DFT results

RPBE predicts that Hf1 O4 V1 [P-4m2] has a volume of 10.8 Å^3/atom.
rev-vdW-DF2 predicts that Cu1 Mg1 O2 [P4mm] has a volume of 13.3 Å^3/atom.
DFT (PBE) gives Mo1 Te2 V1 [P-3m1] (remark: doubtful) a volume of 21.4 Å^3/atom.
PET-OMat-S (machine-learned potential) predicts that Al4 Cu1 Ni1 [Cmmm] has a volume of 15.6 Å^3/atom.
PET-OMat-S (machine-learned potential) gives Al1 Ga1 N2 [P3m1] a volume of 11.2 Å^3/atom.
DFT (PBEsol) gives Bi1 Li2 Nb1 Se6 [R-3] (at 1.5 GPa) a volume of 21.4 Å^3/atom.
DFT (PBE) predicts that Al1 Bi2 O6 Sc1 [P4/mmm] (at 4 GPa) has a volume of 12.0 Å^3/atom.
DFT (PBEsol) gives Cu1 O6 V2 [P-1] (biaxial ε∥ = -0.75%, (010) plane) a volume of 12.3 Å^3/atom.